Calculated properties

Q: What does rev-vdW-DF2 give for the band of the Si-O stretch of OH bonded to Si (mixed with the motion of the slab's own bonds; the lower in wavenumber of 2 such; one mode per cell) at the reacting site before the step O-H* + O-MoOCl3* → (O)2MoOCl2* + HCl (earlier: MoOCl4 binds at O-H and loses Cl as HCl) on a-SiO₂ with 4.1 surface OH sites per nm² (computational cell 1.5 nm² in area) (remark: one small patch, and a learned potential made the glass)?
A: The mean length of the stretching bonds is 1.634 Å.

Task: estimate the GGA-PBEsol result for the band of the Ga-O stretch of O bonded to Ga and W (mixed with the W-O stretch of O bonded to Ga and W; one mode per cell) at the reacting site after the step O-H* + O-WF5* → (O)2WF4* + HF (earlier: WF6 binds at O-H and loses F as HF) on a-InGaZnO₄ with 6.9 surface OH sites per nm² (computational cell 1.2 nm² in area) (remark: one small patch, and a learned potential made the glass; the product may have lower forms).
Answer: mean length of the stretching bonds 1.843 Å

Q: What does r²SCAN+rVV10 give for the band of the N-H stretch of weakly hydrogen-bonded NH bonded to two Si (one mode per cell) at the reacting site after the step Ru(dmbd)(CO)3 → Ru(dmbd)(CO)2* + CO (dmbd = 2,3-dimethylbutadiene) on β-Si3N4(0001) with 6.0 NH2 and 6.0 NH per nm² (1.5 nm² cell) (remark: the product may have lower forms)?
A: The mean length of the stretching bonds is 1.017 Å, the Cartesian force constant between the bond's two atoms (along the bond) is 39.5 eV/Å² and the hydrogen-bond length from H to N is 2.37 Å.

Task: estimate the rev-vdW-DF2 result for the band of the antisymmetric Si-C stretch of CH3 bonded to Si (mixed with the rock of CH3 bonded to Si; 2 modes per cell) at the reacting site after the step SiMe3(NMe2) → SiMe3* + NMe2* on p(2×2) buckled-dimer reconstruction of clean Si(100) (computational cell 1.2 nm² in area) (remark: the product may have lower forms).
Answer: mean length of the stretching bonds 1.886 Å

Task: estimate the r²SCAN+rVV10 result for the band of the O-H stretch of OH bonded to three Al (one mode per cell) at the reacting site after the step O-H* + HfCl4 → O-HfCl3* + HCl on surface-hydroxylated α-Al₂O₃(1-102) with both non-bridging (4.1 nm⁻²) and bridging (4.1 nm⁻²) OH (computational cell 1.2 nm² in area) (remark: the product may have lower forms).
Answer: mean length of the stretching bonds 0.964 Å and Cartesian force constant between the bond's two atoms (along the bond) 47.9 eV/Å²

Q: What does rev-vdW-DF2 give for the band of the Hf-Cl stretch of Cl bonded to Hf and Ir (one mode per cell) at the reacting site after the step HfCl4 → HfCl3* + Cl* on bare Ir(111) (1.0 nm² cell) (remark: the product may have lower forms)?
A: The mean length of the stretching bonds is 2.412 Å.